At the transition-state theory on HSE06-D3(BJ)//r2SCAN+rVV10 with a ωB97M-V cluster correction level, the reaction SiH2Cl2(g) + Cl* → H* + SiHCl3(g) (exchange with a surface group; the two bonds swap partners) at a surface Ge atom on Ge(111)-Cl surface (1.25 nm² simulation cell) (remark: not checked against measurements) shows a lg(r/s⁻¹) per free surface site, gas → TS, 1 Torr, 300 °C of -15.5, a lg(r/s⁻¹) per free surface site, gas → TS, 1 Torr, 400 °C of -13.0, a lg(r/s⁻¹) per free surface site, gas → TS, 1 Torr, 500 °C of -11.2, a base-10 logarithm of the rate constant (s⁻¹) at 300 °C, with the adsorbed state as the initial state of -7.0, a base-10 logarithm of the rate constant (s⁻¹) at 400 °C, with the adsorbed state as the initial state of -4.3 and a base-10 logarithm of the rate constant (s⁻¹) at 500 °C, with the adsorbed state as the initial state of -2.3.
At the HSE06 ΔSCF on r2SCAN geometries level, F on O's site next to interstitial H in HfZrO4 (Pc) (polar orthorhombic phase, Hf and Zr in alternate (001) planes, charge -2, on the O site with 2 Zr at 2.04 to 2.16 Å and 1 Hf at 2.13 Å, atom: F with 1 Hf at 2.18 Å, 2 Zr at 2.24 to 2.33 Å and 5 O at 2.52 to 2.72 Å, part of the defect) (remark: such values missed their lab check, which had only other elements) shows a F 1s BE shift referenced to the fluorine-on-oxygen defect with charge +1 of -0.87 eV.
According to r2SCAN+rVV10//rev-vdW-DF2, the decomposition of surface-bound CHC to surface-bound C2 and hydrogen adatom on W(110) (remark: not checked against measurements) has a reaction energy at infinite separation of the adsorbed species of -0.28 eV.
According to DFT (PBEsol), random vacancies on the C sublattice of TaC (tantalum carbide) (Fm-3m) (24% of C sites, equivalent to 12.0 per 100 total lattice sites) has a shortest C–C distance of 3.03 Å, a minimum C–Ta nearest-neighbor distance of 2.11 Å and a shortest Ta–Ta distance of 2.99 Å.